DFT results

Task: estimate the r²SCAN with HSE06 band edges result for a silver vacancy defect in AgCu₃O₂ [R3̄m, #166] (in the growth that favours it most).
Answer: defect formation energy at mid-gap 0.50 eV

Task: estimate the r²SCAN with HSE06 band edges result for Ti on Nb's site in BiNbO4 [P-1] (site 2i at 0.26 0.67 0.18).
Answer: number of singly occupied orbitals in the 0 charge state 1 and number of singly occupied orbitals in the -1 charge state 0.00

Q: What does r²SCAN give for the (010) surface of Ca2InRhO6 [P21/c] (ending in O over O, from the bulk band edges)?
A: The E_vac − E_VBM is 5.53 eV.

Task: estimate the HSE result for the (101̄) face of Ba₂SnS₄ [P2₁/c, #14] (top layer 2 S, then S, from the bulk band edges).
Answer: E_vac − E_VBM 6.47 eV

Q: What does r²SCAN give for hole self-trapping in Cu₂GaAlSe₄ [I4̄2m, #121] (remark: no self-trapped carrier was found)?
A: The energy gain of the trapped state over the delocalized state is 0.00 eV.

Q: What does r²SCAN+rVV10 give for a statistically disordered mixed crystal of Cu₂CdSnTe₃S [I4̄2m, #121]?
A: The formation enthalpy is -0.29 eV per atom.

Task: estimate the r²SCAN result for a neutral niobium vacancy defect in half-Heusler NbCoSb (Nb-rich).
Answer: formation energy E_f -2.10 eV

Task: estimate the r²SCAN result for the (011) face of Co₄GaAl₃ [Pmmm, #47] (top layer CoGa, then CoAl and, on the other side, top layer CoAl, then CoAl and CoAl).
Answer: average surface energy 2.65 J/m² and directionally averaged mean tensile surface stress f 2.6 N/m

Task: estimate the r²SCAN result for the (001) face of cesium sulfamate (CsNH₂SO₃) [P2₁/c, #14] (top layer half a layer of H, then HO, from the bulk band edges).
Answer: E_vac − E_VBM 6.20 eV

Q: What does r²SCAN with HSE06 band edges give for a scandium vacancy defect in AgScSe₂ [P3̄m1, #164] (remark: further charges may be stable)?
A: The transition level ε(+/2−) measured from the VBM is 0.04 eV, the transition level ε(+/2−) measured down from the CBM is 1.47 eV, the transition level ε(2−/3−) measured from the VBM is 0.10 eV and the transition level ε(2−/3−) measured down from the CBM is 1.42 eV.

Task: estimate the r²SCAN+rVV10 with HSE06 band edges result for Bi on In's site in BiInS3 [Pnma] (remark: further charges may be stable).
Answer: number of singly occupied orbitals in the +2 charge state 0.00, number of singly occupied orbitals in the +1 charge state 1 and number of singly occupied orbitals in the 0 charge state 0.00

Q: What does r²SCAN with HSE06 band edges give for calcium on the potassium site in orthorhombic perovskite potassium calcium fluoride (remark: further charges may be stable)?
A: The number of singly occupied orbitals in the +1 charge state is 0.00 and the number of singly occupied orbitals in the 0 charge state is 1.

Q: What does r²SCAN+rVV10 give for MgPTe3 [R-3]?
A: The monolayer thickness between outermost atomic centers is 3.69 Å, the monolayer strain on release from the crystal is -0.2 %, the bulk interlayer spacing is 7.12 Å and the distance of closest approach between atoms of different layers is 4.11 Å.

Q: What does r²SCAN give for the arsenic-fluorine pair (As_Ge–F_O) in rutile germanium oxide?
A: The lowest energy found at a separation of 3.35 Å relative to the nearest-neighbor pair (charge state +2) is -0.28 eV, the lowest energy found at a separation of 3.45 Å relative to the nearest-neighbor pair (charge state +2) is -0.23 eV, the lowest energy found at a separation of 3.93 Å relative to the nearest-neighbor pair (charge state +2) is -0.32 eV, the lowest energy found at a separation of 4.33 Å relative to the nearest-neighbor pair (charge state +2) is -0.23 eV and the lowest energy found at a separation of 4.41 Å relative to the nearest-neighbor pair (charge state +2) is -0.29 eV.

Q: What does r²SCAN give for a neutral oxygen vacancy defect in monoclinic strontium metaniobate (site 4e at 0.25 0.03 0.65, O-rich)?
A: The formation energy E_f is 5.83 eV.

Q: What does r²SCAN give for a self-trapped hole in BeO [P42/mnm]?
A: The energy gain of the trapped state over the delocalized state is 0.71 eV, the trap level above the valence band edge is 2.76 eV, the strain energy of the distorted lattice is 2.05 eV and the hopping barrier is 0.34 eV.

Q: What does r²SCAN with HSE06 band edges give for a lanthanum-for-barium substitution in BaZn₂(PO₄)₂ [P2₁/c, #14] (remark: further charges may be stable)?
A: The number of singly occupied orbitals in the +1 charge state is 0.00 and the number of singly occupied orbitals in the 0 charge state is 1.

Q: What does r²SCAN give for the (313̄) face of SnNb₅Se₈ [C2/m, #12] (top layer Nb (out of NbSe₂), then Se, Se, 2 Se (out of NbSe₂) and SnNb₃)?
A: The WF is 3.96 eV.

Task: estimate the r²SCAN with HSE06 band edges result for a lithium-for-calcium substitution in calcium metavanadate (CaV₂O₆) [C2/m, #12] (in the growth that favours it most) (remark: further charges may be stable).
Answer: defect formation energy at mid-gap 1.11 eV

Q: What does r²SCAN give for the (010) face of Sc₂Mo₃Si₄ [Pnma, #62] (top layer Si, then Sc)?
A: The surface formation energy is 2.00 J/m².

Q: What does r²SCAN+rVV10 with HSE06 band edges give for a molybdenum-for-antimony substitution in CsSbH₂Cl₈ [P1̄, #2] (in equilibrium with the phases into which the crystal would decompose)?
A: The defect formation energy at mid-gap is -0.02 eV.

Q: What does r²SCAN give for the (001) face of Ti₂MoSn [P4/mmm, #123] (top layer half a layer of Sn, then Ti)?
A: The mean in-plane tensile surface stress is 3.9 N/m.

Q: What does r²SCAN+rVV10 with HSE06 band edges give for a chromium-for-copper substitution in AgCuCdGeSe₄ [I4̄, #82] (remark: further charges may be stable)?
A: The number of singly occupied orbitals in the +1 charge state is 4 and the number of singly occupied orbitals in the 0 charge state is 5.

Q: What does r²SCAN give for the (111) face of EuNi₂P₄ [Fddd, #70] (top layer Eu, then 2 P)?
A: The WF is 3.53 eV.